cleavage of the Si(OH)F-Si backbond by F⁻ in water on an edge of the H-capped Si10 cage model of Si(100), associative pathway, 3 additional explicit waters, etchant concentration 1 mol/L by r²SCAN-D4/SMD//B3LYP-D4 (remark: this method missed its lab check) → Gibbs energy barrier at 25 °C (largest rise from the reactants or any minimum reached first) 19.6 kJ/mol, log10 of the Eyring rate per bond in s⁻¹ (25 °C, 1 mol/L of etchant) 9.4
MgAuGa (space group P-62m, no. 189), r2SCAN lattice parameters and atomic positions by PBEsol → product ρλ of resistivity and mean free path (constant mean free path, along a) 15.3 ×10⁻¹⁶ Ω m², product ρλ of resistivity and mean free path (constant mean free path, along c) 12.0 ×10⁻¹⁶ Ω m², product ρλ of resistivity and mean free path (constant mean free path, from the conductivity's mean over directions) 14.0 ×10⁻¹⁶ Ω m²
gaseous MoSCl3, name: trichlorosulfidomolybdenum by ωB97M-V without VV10//ωB97X-D3(BJ) (remark: not checked against measurements) → mean static electronic polarizability 16.1 Å³
wurtzite GaN (space group P63mc), As on N's site next to a vacancy of Ga, net spin 0 μB at charge -1 and 1 μB at charge -2 by r²SCAN + one-dimensional multiphonon theory with HSE06 coupling (remark: the same atoms are lower as another defect; one charge is never the lowest (negative U); other routes probably dominate; such values missed their lab check badly, and real capture can be far faster) → direct multiphonon capture cross-section at 300 K (hole capture at charge -2) 1.2e-23 cm²
the reaction NH3* + O* → NH2* + OH* on Mo(111) by RPBE//rev-vdW-DF2 (remark: not checked against measurements) → reaction energy (each species adsorbed separately) -0.15 eV
gas-phase protolytic ligand exchange between AlCl3 and HN(CH3)2 forming Al(N(CH3)2)Cl2 and HCl by collision-limit rate theory on ωB97M-V//ωB97X-D3(BJ) (remark: this method missed its lab check on rates; no saddle was found, and the real rate may be far lower; the pair may be trapped as a complex) → log10 of an upper bound on the rate constant in cm³ molecule⁻¹ s⁻¹ (100 °C, high-pressure limit) -17.5, log10 of an upper bound on the rate constant in cm³ molecule⁻¹ s⁻¹ (200 °C, high-pressure limit) -15.9, log10 of an upper bound on the rate constant in cm³ molecule⁻¹ s⁻¹ (300 °C, high-pressure limit) -14.9, log10 of an upper bound on the rate constant in cm³ molecule⁻¹ s⁻¹ (400 °C, high-pressure limit) -14.2
β-Si3N4(0001) with 6.0 NH2 and 6.0 NH per nm², etch step (*N)2SiF2 + H2(g) → (*N)SiHF2 + *NH (H2 breaking the Si-N back bond; once the site has reacted with 1 HF; the site also has a dative bond to *NH2), 1.50 nm² cell by transition-state theory on rev-vdW-DF2//r²SCAN+rVV10 (remark: r2SCAN+rVV10 missed its lab check on barriers) → log10 of the rate of crossing the barrier in s⁻¹ (from the gas at 1 Torr, per free site, 25 °C) -25.2, log10 of the rate of crossing the barrier in s⁻¹ (from the gas at 1 Torr, per free site, 250 °C) -12.9, log10 of the rate of crossing the barrier in s⁻¹ (from the gas at 1 Torr, per free site, 600 °C) -6.4
gaseous Si(NMe2)3(OEt), name: tris(dimethylamino)(ethoxy)silane by binary-encounter-Bethe (BEB) theory on Hartree-Fock orbitals with an ωB97M-V threshold (remark: not checked against measurements) → total electron-impact ionization cross section at 8 eV 0.0227 Å², total electron-impact ionization cross section at 10 eV 0.479 Å², total electron-impact ionization cross section at 12 eV 1.34 Å², total electron-impact ionization cross section at 15 eV 3.51 Å², total electron-impact ionization cross section at 20 eV 10.0 Å², total electron-impact ionization cross section at 30 eV 20.5 Å²
β-Ga2O3 (space group C2/m, no. 12), substitutional antimony impurity at the gallium site (SbGa), charge 0, on the Ga site with 6 O at 1.94 to 2.07 Å, atom: O with 3 Ga at 1.85 to 1.96 Å, 3.3 Å from the defect by r2SCAN → Bader charge of O (ground state) -1.30 e, change in the Bader charge of O (from the perfect crystal) 0.00 e
the reaction CHCOH* → CCOH* + H* on Rh(211) by harmonic transition-state theory on RPBE//rev-vdW-DF2 → log10 of the forward rate constant in s⁻¹ (200 °C) 11.4, log10 of the forward rate constant in s⁻¹ (300 °C) 11.8, log10 of the forward rate constant in s⁻¹ (400 °C) 12.0, log10 of the backward rate constant in s⁻¹ (300 °C, per site at unit coverages) 7.9, log10 of the reaction probability per collision from the gas (300 °C) 0.0
dissociation of Al(N(CH3)2)2(Me-amd)* into Al(N(CH3)2)(Me-amd)* and N(CH3)2* on Al/Rh-terminated RhAl(110), Me-amd: N,N'-dimethylacetamidinate by harmonic transition-state theory on RPBE//rev-vdW-DF2 (remark: the barrier may be far too high, as the path may not begin at the reactant's lowest pose) → log10 of the forward rate constant in s⁻¹ (200 °C) 4.8, log10 of the forward rate constant in s⁻¹ (300 °C) 6.4, log10 of the forward rate constant in s⁻¹ (400 °C) 7.6, log10 of the backward rate constant in s⁻¹ (300 °C, per site at unit coverages) -2.1, log10 of the reaction probability per collision from the gas (300 °C) -16.3
α-quartz SiO2(10-10) with 7.6 vicinal silanols per nm², surface O atom (bonded to H and Si; accepting an H bond from O, donating an H bond to O; 0.3 Å below the surface's top heavy atom; one of 5 alike) by PBEsol ΔSCF on r²SCAN+rVV10 geometries (remark: its lab check passed, but had no case like this) → core-level O 1s binding energy (from the vacuum level, calibrated to one measured line) 538.85 eV, core-level O 1s binding-energy shift (relative to the substrate's own line) 0.77 eV
gaseous IrF5, name: iridium pentafluoride by ωB97M-V//ωB97X-D3(BJ) (remark: the singlet is spin-contaminated, so the true gap is probably about twice this) → electronic energy of the singlet relative to the triplet 0.28 eV
perovskite SrTiO3 with 1 La for Sr and 1 Al for Ti in 4 formula units, lowest arrangement found, (001) film clamped to the lattice of SrVO3, space group P2 by r²SCAN+rVV10 (remark: not checked against measurements; for one orientation of the dopants) → mean bond length of Sr 2.695 Å, shortest bond of Sr 2.580 Å, effective coordination number of Sr 11.1, largest displacement of Sr from its ideal site 0.09 Å, mean bond length of La 2.653 Å, shortest bond of La 2.538 Å
C (space group Fd-3m, no. 227), magnesium substitutional (MgC), ground-state configuration in each charge state by HSE06 → relaxation volume (charge -2, Fermi level at the valence band top) 11.2 Å³, relaxation volume (charge -2, Fermi level at the conduction band bottom) 9.4 Å³, slope of the formation energy with tensile biaxial strain in the (001) plane (charge -2, Fermi level at the valence band top) -576 meV/%, slope of the formation energy with tensile strain under uniaxial stress along [110] (charge -2, Fermi level at the valence band top) -285 meV/%
adsorbate-free Cu(111), band of the bend of CH bonded to two C (mixed with the skeletal bend at C bonded to two C and N; the 8th highest in wavenumber of 8 such; one mode per cell) at the reacting site after the step aniline → NHPh* + H* (aniline dissociates at a bond to H), cell area 0.9 nm² by r²SCAN+rVV10 (remark: the product may have lower forms) → share of the named motion in the band 60 %
amorphous InGaZnO4 with a low mass density of 4.75 g cm⁻³, O atom (bonded to 2 In and 1 Ga; to 2 In, 1 Ga and 1 Zn without the defect; 3.21 Å from the defect) at an O vacancy holding one H (charge -1; as H on metal; the missing O was bonded to 1 In and 3 Zn; nearest metals Zn at 1.7 Å, In at 2.0 Å, Zn at 2.3 Å, Zn at 3.1 Å and Zn at 3.2 Å) by HSE06 on r²SCAN geometries (remark: such values missed their lab check; a learned potential made the glass; it may ionize in a larger cell; metals trap two of the electrons, and in HSE06 such forms are almost never as stable as charge +1) → quadrupole coupling C_Q of ¹⁷O 4.99 MHz
diamond-cubic Ge, titanium substitutional (TiGe), ground-state configuration in each charge state by HSE06 → change in formation energy at a hydrostatic volume change of -1.5% (charge 0) 50 meV, change in formation energy at a hydrostatic volume change of +1.5% (charge 0) -48 meV, change in formation energy at -2% biaxial strain in the (001) plane in the most favourable orientation (charge 0) 56 meV, change in formation energy at +2% biaxial strain in the (001) plane in the most favourable orientation (charge 0) -104 meV, change in formation energy at -1% strain under uniaxial stress along [110] in the most favourable orientation (charge 0) 16 meV, change in formation energy at +1% strain under uniaxial stress along [110] in the most favourable orientation (charge 0) -25 meV
ionizing collision of an electron with a free Mg(CF3)Cl molecule producing Mg(CF3) + Cl⁺ + 2e by CCSD(T)//ωB97X-D3(BJ) (remark: not checked against measurements) → thermochemical threshold energy at 0 K 17.65 eV
fluorine interstitial defect in amorphous In-Ga-Zn oxide of metal composition In:Ga:Zn = 4:1:1, charge -1, as a fluoride ion, with F bonded to Zn at 2.01 Å, Zn at 2.15 Å, In at 2.26 Å by r2SCAN (remark: a learned potential made the glass) → highest harmonic wavenumber of the defect's atoms, with the host held 365 cm-1, Bader charge of that F -0.80 e
gas-phase reaction ZrH(OMe)3 → Zr(OMe)3 + H by a collision-limit estimate on PBE0-D3(BJ) (remark: not checked against measurements) → log10 of an upper bound on the high-pressure rate constant in s⁻¹ (200 °C) -15.6, log10 of an upper bound on the high-pressure rate constant in s⁻¹ (300 °C) -9.9, log10 of an upper bound on the high-pressure rate constant in s⁻¹ (400 °C) -5.8
gaseous zirconium tetrabromide (ZrBr4), Zr atom (bonded to 4 Br), isolated molecular species by PBEsol ΔSCF on r²SCAN+rVV10 geometries (remark: its lab check passed, but lacked some of these elements; its calibration, in a metal, may not carry over; less sure for a transition metal in a compound) → core-level Zr 3d5/2 binding energy (from the vacuum level, calibrated to one measured line) 188.41 eV
MoPt (space group Pmma), r2SCAN structure, axes b < a < c by r2SCAN → ballistic conductance per area (across the (111) plane) 0.851 ×10¹⁵ S/m²
CCHCH2CCCH2CH2CHO/Ru(0001) adsorption system by r²SCAN+rVV10//rev-vdW-DF2 (remark: the same calculation in rev-vdW-DF2 missed its lab check) → formation energy (against CH4(g), H2O(g) and H2(g)) 7.13 eV